formula & symmetry & case & method & theoretical band gap once filled with H [eV] \\
\hline
TaHf2C3 & C2/m, #12 & element: H & r2SCAN & 0.00 \\